{"compound": "Ga3Al2P4As", "space_group": "Cm", "system": "+2% uniaxial strain along [001]", "method": "PBEsol", "atomic volume [Å³ per atom]": 21.0}
{"compound": "lead iron fluoride (PbFeF4)", "space_group": "I4/mcm", "method": "PBE+U", "net magnetization [Bohr magnetons per atom]": 0.67}
{"compound": "Cd2SSe", "space_group": "P4/mmm", "system": "+1.6% [001] uniaxial strain", "method": "PBEsol+D3", "remark": "without LO-TO splitting", "ω_max(Γ) [1/cm]": 204}
{"compound": "SnSi5", "space_group": "P3m1", "method": "LDA", "atomic volume [Å³ per atom]": 22.0}
{"compound": "lead monoselenide (PbSe)", "system": "ultrathin sheet, isotropic in-plane strain of +1.2%", "method": "PBEsol", "computed min. direct gap [eV]": 1.212}
{"compound": "calcite-type nitrate of soda", "system": "biaxially strained by +0.75% in the (0001) plane", "method": "SevenNet-l3i5+D3(BJ) (machine-learned potential)", "energy relative to the unstrained structure [meV atom⁻¹]": 0.272, "mean in-plane stress (negative in compression) [GPa]": 0.469}
{"compound": "barium calcium molybdenum oxide (Ba2CaMoO6)", "space_group": "Fm-3m", "system": "biaxially strained by -1.5% in the (001) plane", "method": "PBE", "remark": "doubtful", "harmonic average of the effective mass of holes over crystal directions [mₑ]": 1.830}
{"compound": "In2PBr", "space_group": "Pmn21", "system": "-1.5% uniaxial strain along [100]", "method": "HSE06@PBE", "computed min. direct gap [eV]": 1.694}
{"compound": "wurtzite carborundum", "system": "biaxially strained by +1% in the (0001) plane", "method": "GW (G₀W₀@PBE)", "computed band gap Eg [eV]": 3.27, "measured": "unstrained SiC (2H, P63mc): band gap 3.3 eV (indirect)"}
{"compound": "GeSnO4", "space_group": "Cmmm", "method": "GW (G₀W₀@LDA)", "computed band gap Eg [eV]": 2.86}
{"compound": "WS2", "system": "sheet, +2% biaxial strain in its plane", "method": "MACE-MPA-0 (machine-learned potential)", "energy relative to the unstrained structure [meV atom⁻¹]": 11.51, "average in-plane stress σ2D (+ tensile, − compressive) [N/m]": 2.983}
{"compound": "Ti2CS2", "space_group": "I4/mmm", "method": "LDA", "atomic volume [Å³ per atom]": 16.1}